compound & case & theory & remark & result \\
\hline
the aqueous cleavage of the Si-O bond of Si(OH)3-OGa(OH)2(H2O) (a cluster model of a silicate of Ga) by F⁻ & 3 further explicit waters, etchant at 1 mol/L, associative path & ωB97M-V/SMD//B3LYP-D4 & this method missed its lab check; includes the metal's uptake of water; the metal may hold too few waters; forms with a further bridge, which can be much lower, were left out & ΔGRC relative to isolated reactants (T = 25 °C) -14.9 kJ/mol; Gibbs energy of activation Δ‡G for TS1 measured from the isolated reactants (formation of the Si-F bond, 25 °C) 53.7 kJ/mol; free energy ΔG of the reaction intermediate referenced to infinitely separated reactants (adduct, 25 °C) -0.4 kJ/mol; ΔG_TS2 relative to the free reactants (Si-O breaking, T = 25 °C) 10.1 kJ/mol; Gibbs free energy change from the separated reactants to the product complex at 25 °C -11.7 kJ/mol \\
the aqueous cleavage of the Si-O bond of Si(CH2NH2)(OH)2-OSiH3 (a cluster model of a low-k film or a silane's monolayer) by OH⁻ & 3 further explicit waters, etchant at 1 mol/L, associative path & ωB97M-V/SMD//B3LYP-D4 & this method missed its lab check & ΔGRC relative to isolated reactants (T = 25 °C) -37.3 kJ/mol; Gibbs free energy difference ΔG at 25 °C of transition state 1 (Si-O formation accompanied by H transfer) with respect to the sum of the isolated reactants 22.7 kJ/mol; free energy ΔG of the reaction intermediate referenced to infinitely separated reactants (adduct, 25 °C) -10.4 kJ/mol; ΔG_TS2 relative to the free reactants (Si-O breaking, T = 25 °C) 7.4 kJ/mol; Gibbs free energy change from the separated reactants to the product complex at 25 °C -26.2 kJ/mol \\
the aqueous cleavage of the Si-O bond of Si(OH)3-OSi(OH)3 (a cluster model of SiO2) by water (helped by ethylenediamine) & 3 further explicit waters, etchant at 1 mol/L, associative path & LC-ωPBE-D3(BJ)/SMD//B3LYP-D4 & this method missed its lab check & ΔGRC relative to isolated reactants (T = 25 °C) -4.5 kJ/mol; Gibbs free energy difference ΔG at 25 °C of transition state 1 (Si-O formation accompanied by H transfer) with respect to the sum of the isolated reactants 38.3 kJ/mol; free energy ΔG of the reaction intermediate referenced to infinitely separated reactants (adduct, 25 °C) 23.0 kJ/mol; ΔG_TS2 relative to the free reactants (Si-O breaking, T = 25 °C) 41.0 kJ/mol; Gibbs free energy change from the separated reactants to the product complex at 25 °C -1.1 kJ/mol \\
Ge–O bond scission by HCl in water for Ge(GeH₃)₃–OH (a cluster model of Ge) & 3 further explicit waters, etchant at 1 mol/L, its parts already together, direct path with no adduct & ωB97M-V/C-PCM//B3LYP-D4 & this method missed its lab check & ΔGRC relative to isolated reactants (T = 25 °C) 14.1 kJ/mol; ΔG‡ relative to separated reactants (Ge–Cl forming, Ge–O breaking, 2 H transfers, 25 °C) 29.5 kJ/mol; Gibbs free energy change from the separated reactants to the product complex at 25 °C -18.1 kJ/mol \\